| Compound | Symmetry | Method | Theoretical electronic band gap [eV] |
|---|---|---|---|
| CaMnTiN₃ | Pmmn, No. 59 | r2SCAN meta-GGA | 0.4 |